a-InGaZnO$_4$ (low density, 4.75 g/cc), O atom (bonded to 2 Ga and 1 Zn; 2.92 Å from the defect) at interstitial H (charge -1; as a hydroxyl; nearest metals Ga at 2.4 Å, Zn at 2.6 Å, In at 2.6 Å, Ga at 3.0 Å and Ga at 3.1 Å) / r²SCAN (remark: not checked against measurements; a learned potential made the glass; metals trap two of the electrons, and in HSE06 such forms are almost never as stable as charge +1; includes a lasting rearrangement of the glass; without the cell's charged background, about 0.2 eV higher per unit of positive charge; with the core hole its sign may differ) / initial-state O 1s core-level binding energy shift relative to the O average in the defect-free film 0.44 eV / O 1s BE shift (initial state only, same atom, defective minus pristine) 0.79 eV